Y3Co (Pnma): calculated and measured properties

### Band gap
| source | value | notes |
|---|---|---|
| expt. | 0 eV | a metal, no gap |
| r2SCAN | 0.00 eV | calculated |
| r²SCAN+rVV10 | 0.00 eV | calculated |
| PBE | 0.00 eV | calculated |
| BEEF-vdW | 0.00 eV | calculated |
| MS1 | 0.00 eV | calculated |
| PBEsol | 0.00 eV | calculated |
| HSE06 | 0.00 eV | calculated |